Computed values

Compound, Case, Functional, Remark, Result
gas-phase dissociation GeMeBr2 → GeMeBr + Br, -, r2SCAN-D4//ωB97X-D3(BJ), not checked against measurements, bond dissociation energy at 0 K 2.31 eV
a-GaZnO (Ga:Zn = 1:5), "O atom (bonded to 3 Zn; 3.13 Å from the defect) at interstitial H (charge -1; as H on metal; nearest metals Ga at 1.6 Å, Zn at 2.0 Å, Zn at 2.8 Å, Zn at 2.9 Å and Zn at 3.1 Å)", DFT (r2SCAN), such values missed their lab check; a learned potential made the glass; usually not the lowest form at this charge; includes a lasting rearrangement of the glass, C_Q(¹⁷O) 4.46 MHz; η (EFG) 0.47